DFT results

| Crystal | Space group | Case | Functional | Remark | Result |
|---|---|---|---|---|---|
| shorted ZrO2-based FeCAP (Pca21 phase, (001) orientation) with CoSi2(001) electrodes terminated by cobalt | - | ferroelectric: 8 cation layers, single domain, electrodes: fluorite-type CoSi2 strained to the ferroelectric, interfaces: abrupt, polarization reference: cubic fluorite | r²SCAN+rVV10 | this method missed its lab check; includes any change in the interface's bonding | change in the electron barrier on polarization switching (pointing away from the electrode minus toward it) -1.52 eV; effective screening length -0.091 Å |
| the reaction ScCp2Cl* → ScCpCl* + (Cp)* on Al/Sc-terminated Al3Sc(111) precovered with 5.4 C2H5 per nm² | - | 2.03 nm² cell | rev-vdW-DF2 | this method missed its lab check on clean surfaces' barriers; the layer rearranges into a higher form than its reference, and a lower one may exist; DFT didn't follow the whole path | activation barrier from the adsorbed reactant 2.83 eV; energy of the transition state relative to the gas-phase reactant 2.12 eV |
| a-SiO2 terminated by OH at an areal density of 4.1 nm⁻² | - | band of the Si-O stretch of O bonded to Ru and Si (the lower in wavenumber of 2 such; one mode per cell) at the reacting site after the step O-H* + O-Ru(EtCp)* → (O)2Ru* + EtCpH (earlier: Ru(EtCp)(dmpd) binds at O-H and loses dmpd as Hdmpd; dmpd = 2,4-dimethylpentadienyl), supercell cross-section 1.5 nm² | r²SCAN+rVV10 | not checked against measurements; one small patch, and a learned potential made the glass; the product may have lower forms | infrared intensity (per cell, field normal to the surface) 21 km/mol |
| solid Fe(C7H6N)(C5H5) (C7H6N has SMILES N#CC[c-]1cccc1) | - | molecular crystal in the P21/c structure, primitive cell of 4 formula units | PBE0-D4//rev-vdW-DF2 | the same calculation in rev-vdW-DF2 missed its lab check on differences between like compounds | static sublimation energy (no vibrations) 96.9 kJ/mol; sublimation enthalpy at 298 K 91.3 kJ/mol; D4 dispersion part of the static sublimation energy 85.3 kJ/mol |
| Ga2O3 in the amorphous phase | - | O atom (neighbours Ga at 1.85 Å (which has 4 O), Ga at 1.94 Å (5 O), Ga at 2.05 Å (5 O); 2.5 Å from the defect) at an O vacancy (charge +2; the missing O was bonded to 3 Ga; nearest metals Ga at 2.2 Å, Ga at 2.5 Å, Ga at 2.5 Å, Ga at 3.0 Å and Ga at 3.6 Å) | r²SCAN with half a core hole | such values missed their lab check; a learned potential made the glass | shift of the onset of the O K-edge absorption (relative to the same atom without the defect) -0.77 eV; shift of the centroid of the O K-edge absorption (relative to the same atom without the defect) -0.39 eV |
| amorphous MgAl2O4 | - | reaction Al-O + HF → Al-F + H-O of one molecule with one Al-O bond, at the bond with the lowest transition state found | r²SCAN+rVV10 | barely checked against measurements; a learned potential made the glass; probably about 0.2 eV too low, to judge by coupled cluster on molecules; the search is unsure in glasses with a metal; the molecule may have easier ways to react; the attacked bond doesn't fully break; a higher saddle may lie on the way; includes the molecule's move from another atom, where it may react more easily | activation barrier (from the molecule's lowest state beside the bond) 0.12 eV |
| reaction CuCl* + Al* → AlCl* + Cu* on Al/Cu-terminated η2-CuAl(001) (axes b < c < a) | - | - | harmonic transition-state theory on RPBE//rev-vdW-DF2 | the saddle is only one stage's, and another may be higher; DFT didn't follow the whole path | log10 of the forward rate constant in s⁻¹ (200 °C, per site at unit coverages) 6.1; log10 of the forward rate constant in s⁻¹ (300 °C, per site at unit coverages) 7.3; log10 of the forward rate constant in s⁻¹ (400 °C, per site at unit coverages) 8.2; log10 of the backward rate constant in s⁻¹ (300 °C, per site at unit coverages) 10.5 |
| the reaction Hf(HN(CH3)2)(N(CH3)2)CpN* → Hf(N(CH3)2)CpN* + HN(CH3)2* on Hf/N-terminated HfN(100) | - | - | optB88-vdW//rev-vdW-DF2 | the same calculation in rev-vdW-DF2 missed its lab check; the barrier may be far too high, as the path may not begin at the reactant's lowest pose; no saddle, as the path falls straight to the products | energy of the proposed path's top above the adsorbed reactant 0.81 eV |
| amorphous In-Ga-Zn oxide (In:Ga:Zn = 2:1:3) | - | O atom (bonded to 1 In and 2 Ga; 3.00 Å from the defect) at an O vacancy holding two H (charge 0; as two H on metals; the missing O was bonded to 1 Ga and 3 Zn; nearest metals Zn at 1.9 Å, Zn at 2.0 Å, Zn at 2.5 Å, Ga at 3.2 Å and Zn at 3.3 Å) | r2SCAN meta-GGA | not checked against measurements; a learned potential made the glass; with the core hole its sign may differ | initial-state O 1s binding-energy shift (relative to its element's mean in the defect-free film) -0.11 eV; initial-state O 1s binding-energy shift (relative to the same atom without the defect) -0.21 eV |
| Cl on O's site in amorphous In-Ga-Zn oxide (In:Ga:Zn = 2:1:2) | - | at an O site originally bonded to Ga at 1.80 Å, Zn at 1.96 Å, In at 2.10 Å | HSE06 (relaxed in HSE06) | a learned potential made the glass; not checked against measurements; one site in one model | Fermi level, counted upwards from the conduction band minimum, at which the ion takes two electrons and parts into a neutral O vacancy and a distant ion (charge +1) 0.43 eV |
| amorphous indium gallium oxide with an atomic In:Ga ratio of 1:5 | - | O atom (bonded to 3 In and 1 Ga; 3.69 Å from the defect) at interstitial H (charge -1; as H on metal; nearest metals Ga at 1.6 Å, In at 2.0 Å, In at 3.3 Å, Ga at 3.4 Å and Ga at 3.5 Å) | HSE06 on r²SCAN geometries | such values missed their lab check; a learned potential made the glass; usually not the lowest form at this charge | quadrupole coupling C_Q of ¹⁷O 2.86 MHz |
| gas-phase ligand exchange W((CH3)3CN)2(N(CH3)2)2 + SiH2Cl2 → W((CH3)3CN)2(N(CH3)2)Cl + SiH2ClN(CH3)2 | - | - | ωB97M-V//ωB97X-D3(BJ) | not checked against measurements | activation enthalpy at 298 K (from separated reactants, singlet path) 0.6 kJ/mol |
| fluorinated anatase TiO2(101) with 5.2 terminal and 5.2 bridging F per nm², after replacement of 0.9 O per nm² by 2 F each | - | reaction O(surface) + 2 HF(g) → 2 F(surface) + H2O(g), 1.16 nm^2 surface supercell | HSE06//r²SCAN+rVV10 | not checked against measurements; a rebuilt layer, which a real surface needn't reach | mean reaction energy (from zero up to this coverage) -0.19 eV |
| amorphous gallium zinc oxide with an atomic Ga:Zn ratio of 2:1 | - | Ga atom (bonded to 4 O at 1.83 to 1.88 Å), pristine, quenched model 4 | r²SCAN with semicore states | such values missed their lab check; a learned potential made the glass | quadrupole coupling C_Q of ⁷¹Ga 6.9 MHz |
| initially bare monoclinic HfO2(-111), after adding 10.7 HF per nm² | - | one impact of a neutral 25 eV Ar atom, vertical incidence, aimed 0.1 Å from the highest Hf, line passing 1.08 Å from an F at z = +1.5 Å and 1.79 Å from an F at z = +0.9 Å (z up from the top), slab 0 K | r²SCAN molecular dynamics | one trajectory, not a mean | greatest depth of the Ar (below the host's highest atom, negative above it) -1.68 Å; closest approach of the projectile to any F atom 1.72 Å; closest approach of the projectile to any H atom 3.16 Å; closest approach of the projectile to any Hf atom 1.78 Å |
| the aqueous cleavage of the Ta-O bond of TaO(OH)2-OTaO(OH)2 (a cluster model of Ta2O5) by OH⁻ | - | 6 further explicit waters, etchant at 1 mol/L, hydrolysis | ωB97M-V/C-PCM//B3LYP-D4 | this method missed its lab check; includes the metal's uptake of water; the metal may hold too few waters; forms with a further bridge, which can be much lower, were left out | Gibbs energy of the reactant complex relative to the separated reactants (25 °C) -216.0 kJ/mol; Gibbs energy of the transition state relative to the separated reactants (Ta-O breaks, 25 °C) -146.4 kJ/mol; Gibbs energy of the product complex relative to the separated reactants (25 °C) -169.9 kJ/mol |
| amorphous In-Ga-Zn oxide (In:Ga:Zn = 1:4:1) | - | O atom (bonded to 2 Ga and 1 Zn; 2.97 Å from the defect) at an O vacancy (charge 0; the missing O was bonded to 1 In, 2 Ga and 1 Zn; nearest metals Ga at 1.5 Å, Zn at 1.8 Å, In at 2.3 Å, Ga at 2.8 Å and Zn at 3.1 Å) | r2SCAN meta-GGA | such values missed their lab check; a learned potential made the glass | quadrupole coupling C_Q of ¹⁷O 4.87 MHz; field-gradient asymmetry η 0.32 |
| C | Fd-3m, cubic | (Mg_C–N_C) defect complex, minimum-energy configuration at every charge state | DD-r²SCAN | - | transition level above valence band (0/-1) 2.28 eV; pressure coefficient of the transition level's height above the valence band (0/-1) 1 meV/GPa; pressure coefficient of the transition level's depth below the conduction band (0/-1) 4 meV/GPa |
| 4H-SiC | P63mc | Cl on C's site next to Ti on Si's site, 4H polytype, charge 0, spin 1/2, on the quasi-cubic site of C and the quasi-cubic site of Si, about Cs symmetry, nucleus: Cl with 2 Si at 2.22 to 2.24 Å and 1 Ti at 2.41 Å, part of the defect, 2.41 Å from the atom with the most spin | HSE06 hybrid DFT | the ground state is unsure; the isotropic part lacks core polarization; in a test radical the isotropic part was over 25% off the all-electron value | principal ³⁵Cl hyperfine value (smallest in size) -4.65 MHz; principal ³⁵Cl hyperfine value (middle in size) -4.79 MHz; principal ³⁵Cl hyperfine value (largest in size) -6.81 MHz |
| isolated Sc atom on a suspended pristine GaSe monolayer | - | - | r²SCAN+rVV10 | this method missed its lab check; may not be converged | energy relative to the free atom (at the transition state for passing through) -1.74 eV; energy relative to bulk Sc (at the transition state for passing through) 2.46 eV |
| GaP | F-43m, cubic | Ga vacancy at the P core of the Lomer dislocation, Burgers vector 1/2⟨110⟩, line along ⟨110⟩, glide plane (001), core structure: 5/7 ring, one defect per 15.4 Å of line | HSE06 on r²SCAN geometries | not checked against measurements; includes the potential of a charged line, which depends on the cell; the crystal between the cell's cores is strongly sheared | transition level above the bulk valence band (-1/-3, at the core) 1.25 eV |
| bare TiC(100) | - | ordered monolayer of the thiol C8H18S (R-SH → RS* + ½ H2, R = octyl), 4.29 molecules per nm², 2 per cell | r²SCAN+rVV10 on rev-vdW-DF2 geometries | this kind of calculation missed its lab check; such changes were mostly too negative | change in work function on coating -0.81 eV |
| bare (10-10) face of beta-Si3N4 | - | C atom (bonded to 3 H and Si; C-Si 1.87 Å) of intact adsorbed SiMe3(NMe2), θ = 0.76 nm⁻² | HSE06 ΔSCF on r²SCAN+rVV10 geometries | not checked against measurements; a bond of the surface opens | core-level C 1s binding-energy shift (relative to C bonded to 3 H and Si in gaseous SiMe3(NMe2)) 1.17 eV |
| amorphous indium gallium oxide with an atomic In:Ga ratio of 2:1 | - | H atom (of a hydroxyl; nearest O at 0.971 and 2.48 Å; its O has Ga at 2.04 Å (which has 6 O), In at 2.32 Å (5 O), In at 2.39 Å (6 O)) at interstitial H (charge +1; as a hydroxyl; nearest metals Ga at 2.4 Å, In at 2.6 Å, Ga at 2.9 Å, In at 2.9 Å and In at 3.1 Å) | HSE06 on r²SCAN geometries | such values missed their lab check, which had only other elements; a learned potential made the glass | quadrupole coupling C_Q of ²H 0.288 MHz; field-gradient asymmetry η 0.04 |